Calculated properties

LiF₃ (space group R-3m, no. 166) / r2SCAN / d_NN(F–F) 1.69 Å / minimum Li–F interatomic distance 2.01 Å
Y₅Co₂Sn (space group I4/mcm, no. 140) / r2SCAN / d_NN(Co–Co) 2.27 Å / minimum Y–Co interatomic distance 2.86 Å / minimum Y–Sn interatomic distance 3.25 Å
strontium aluminum tantalate (space group P4/mmm, no. 123) / r2SCAN / minimum Al–O interatomic distance 1.95 Å / minimum Ta–O interatomic distance 1.96 Å / minimum Sr–O interatomic distance 2.59 Å
Ba₂MoO₅ (space group I4mm, no. 107) / r2SCAN / minimum Mo–O interatomic distance 1.75 Å / minimum Ba–O interatomic distance 2.66 Å
Bi(SeO₃)Br (space group P2₁2₁2₁, no. 19) / r2SCAN / minimum Se–O interatomic distance 1.71 Å / minimum Bi–O interatomic distance 2.18 Å / minimum Bi–Br interatomic distance 2.86 Å
MgCuGa₂ (space group R3m, no. 160) / r2SCAN / minimum Cu–Ga interatomic distance 2.44 Å / minimum Mg–Cu interatomic distance 2.64 Å
Cr2TiSe4 (space group Cm) / r2SCAN / minimum Ti–Se interatomic distance 2.51 Å / minimum Cr–Se interatomic distance 2.54 Å
NiPt₃ (space group Pmmm, no. 47) / r2SCAN / d_NN(Pt–Pt) 2.64 Å / minimum Ni–Pt interatomic distance 2.69 Å
CaEuCu2Sb2 (space group P-3m1) / r2SCAN / minimum Cu–Sb interatomic distance 2.57 Å / minimum Ca–Cu interatomic distance 3.29 Å / minimum Eu–Sb interatomic distance 3.35 Å
WCo₅Ga₄ (space group P4/mmm, no. 123) / r2SCAN / minimum Co–Ga interatomic distance 2.47 Å / minimum W–Co interatomic distance 2.62 Å
Co₂IrAl₄ (space group R-3m, no. 166) / r2SCAN / minimum Co–Al interatomic distance 2.40 Å / minimum Ir–Al interatomic distance 2.55 Å
La3Au2Zn3 (space group Cmcm) / r2SCAN / d_NN(Zn–Zn) 2.56 Å / minimum Au–Zn interatomic distance 2.67 Å / minimum La–Zn interatomic distance 3.13 Å / minimum La–Au interatomic distance 3.18 Å
SrCoGa₆ (space group P4/mmm, no. 123) / r2SCAN / minimum Co–Ga interatomic distance 2.47 Å / d_NN(Ga–Ga) 2.48 Å / minimum Sr–Ga interatomic distance 3.23 Å
iron tetrafluoride (space group P2₁/c, no. 14) / r2SCAN+U+rVV10 / minimum Fe–F interatomic distance 1.71 Å
Tl2VI2Br4 (space group Immm) / r2SCAN+U+rVV10 / minimum V–Br interatomic distance 2.46 Å / minimum V–I interatomic distance 2.75 Å / minimum Tl–Br interatomic distance 3.52 Å
KCaErCl6 (space group P-31c) / r2SCAN+rVV10 / minimum Er–Cl interatomic distance 2.61 Å / minimum Ca–Cl interatomic distance 2.73 Å / minimum K–Cl interatomic distance 3.10 Å